InGaSe2, Zn substituting for In in a sheet, 1 in 8
functional: DFT-r2SCAN
substitutional energy: 0.8 eV

Co4Cu3Ag (P-6m2)
functional: WC
density of electronic states g(E) within roughly 0.4 eV on either side of the Fermi level: 1.018 states/eV per atom
spin polarisation in the vicinity of the Fermi level: -64.60 %
max. atomic spin moment m_s: 1.598 Bohr magnetons